rhombohedral Bi2Te3 (space group R-3m), point defect Pd_i, chemical potentials referenced to the elemental phases / r2SCAN+rVV10 with HSE06 band edges (remark: a lower state may be missing; not checked against measurements) / formation energy with Fermi level in mid gap 0.27 eV / most stable charge with Fermi level in mid gap 0.00 e
α-MoTe2, point defect Cu_Mo, chemical potentials referenced to the elemental phases / r2SCAN+rVV10 with HSE06 band edges (remark: not checked against measurements) / formation energy with Fermi level in mid gap 3.36 eV / most stable charge with Fermi level in mid gap 0.00 e
tetragonal BaTiO3, vanadium at the Ti position, chemical potentials referenced to the elemental phases / r2SCAN with HSE06 band edges (remark: the perfect host is probably unstable at 0 K; not checked against measurements) / formation energy with Fermi level in mid gap 1.55 eV / most stable charge with Fermi level in mid gap 1 e
magnesium zinc selenide (MgZnSe2) (space group P-4m2), point defect Cr_Zn, ordered alloy, chemical potentials referenced to the elemental phases / DFT-HSE06 (remark: a hybrid suits this metal reservoir poorly; not checked against measurements) / formation energy with Fermi level in mid gap 0.71 eV / most stable charge with Fermi level in mid gap 0.00 e / formation energy with Fermi level at valence band top (charge +1) -0.04 eV / formation energy with Fermi level at valence band top (charge 0) 0.71 eV / formation energy with Fermi level at valence band top (charge -1) 3.19 eV
WO3 (space group P21/c), interstitial Ni, with the pure elements as reservoirs / r2SCAN with HSE06 band edges (remark: a lower state may be missing; not checked against measurements) / formation energy with Fermi level in mid gap -1.88 eV / most stable charge with Fermi level in mid gap 2 e
normal spinel MgAl2O4, point defect P_O, chemical potentials referenced to the elemental phases / r2SCAN with HSE06 band edges (remark: not checked against measurements) / formation energy with Fermi level in mid gap 9.65 eV / most stable charge with Fermi level in mid gap 0.00 e
scandium aluminum nitride (ScAl7N8) (space group Cm), point defect Er_Sc, ordered alloy, chemical potentials referenced to the elemental phases / DFT-HSE06 (remark: a hybrid suits this metal reservoir poorly; the guest's 4f shell is frozen; not checked against measurements) / formation energy with Fermi level in mid gap 1.48 eV / most stable charge with Fermi level in mid gap 0.00 e / formation energy with Fermi level at valence band top (charge +1) 1.04 eV / formation energy with Fermi level at valence band top (charge 0) 1.48 eV
gallium aluminum phosphide (GaAl3P4) (space group P-43m), point defect Y_Al, ordered alloy, chemical potentials referenced to the elemental phases / DFT-HSE06 (remark: a hybrid suits this metal reservoir poorly; not checked against measurements) / formation energy with Fermi level in mid gap 0.10 eV / most stable charge with Fermi level in mid gap 0.00 e / formation energy with Fermi level at valence band top (charge 0) 0.10 eV